Simulation summary

Within r²SCAN, a (010) slab of orthorhombic Ni1 Pd1 Si2 (space group No. 31) (10.7 Å film) (remark: doubtful: it includes the strain energy of another functional's geometry) is found to have a surface energy per unit area of 1.8 J/m2.

A (110) slab of cubic elemental silver (space group No. 225) (8.6 Å film) was studied in LDA, where its calculated E_g equals 0.0 eV. Measurements on bulk Ag (Fm-3m) find a band gap of 0 eV (a metal, no gap).

A (110) slab of tetragonal Al2 Cu1 Ni1 (space group No. 123) (8.3 Å film) was studied in MACE-MPA-0 (machine-learned potential), where its surface energy per unit area equals 1.2 J/m2.

Within PBEsol, monoclinic Al2 Se2 Te2 Zn1 (space group No. 5) is found to have a ΔH_f of -0.6 eV/atom.

A (001) slab of rock-salt strontium sulphide (11.8 Å film) was studied in PBEsol, where its IP equals 4.5 eV.

A (11-20) slab of rhombohedral As1 In2 P1 (space group No. 166) (9.8 Å film) was studied in PBEsol, where its mean nearest-neighbour distance equals 2.687 angstrom, its extent of the slab's atomic coordinates along the surface normal equals 7.718 angstrom and its minimum interatomic distance equals 2.622 angstrom.

Within PBEsol, orthorhombic Al1 In1 O4 Zn1 (space group No. 74) is found to have a conduction-band effective mass of 0.26 m0.

Within r²SCAN, a neutral silicon-on-carbon antisite defect (Si(C)) in cubic C4 Si3 Sn1 (space group No. 215) (64-atom cell) is found to have an avg. 1NN radial relaxation around the defect (+ outward, − inward) of 0.249 angstrom and a largest atomic shift in the host crystal of 0.263 angstrom.

A neutral lanthanum vacancy (V(La)) in hexagonal Ag1 Ge1 La3 S7 (space group No. 173) (24-atom cell) was studied in rSCAN, where its net magnetic moment of the simulation cell (spin only) equals 0.998 μB and its highest spin magnetic moment among all atomic sites equals 0.212 μB.

Within PET-MAD-S 1.6 (machine-learned potential), a neutral N vacancy (site 3 of 3) in B5N3As2 (space group R3m) (40-atom cell, from the pure elements) is found to have a defect formation enthalpy ΔH_f of 2.3 eV.

Sb4SeTe5 (space group C2/m) was studied in PET-OMat-S (machine-learned potential) (remark: doubtful: it relaxed to a cell whose proportions differ from the given one's by over 8%), where its volume per atom equals 35 A^3/atom.

A 2D form of 3R-gallium(II) selenide (3 layers) was studied in LDA (remark: doubtful), where its E_vac − E_CBM equals 4.5 eV. Measurements on GaSe (phase not stated) find an electron affinity of 3.35 eV.

Within r²SCAN, the (100) surface of C54 TiGe2 (space group Fddd) (11.2 Å film) is found to have a density of electronic states g(E) within roughly 0.2 eV on either side of the Fermi level of 0.585 states/eV per atom.

A neutral In-on-Sc antisite (site 2 of 3) in Sc5InN6 (space group P2/m) (24-atom cell, from the pure elements) was studied in r2SCAN+D3(BJ)-ATM, where its defect formation enthalpy ΔH_f equals 4.7 eV.

Within PBE+D3, a (110) slab of cubic lithium hydride (space group No. 225) (18.3 Å film) is found to have an E_vac − E_CBM of 1.4 eV.

Nb substituting for Ti in Ti2SiGe (space group Cmmm) (12.5% Nb) was studied in PBEsol, where its unit-cell parameter a equals 3.624 angstrom, its b equals 4.403 angstrom, its unit cell dimension c equals 7.529 angstrom, its average distance from the dopant site to its 12 nearest neighbors equals 2.809 angstrom and its relative change in mean atomic volume equals 1.119 %.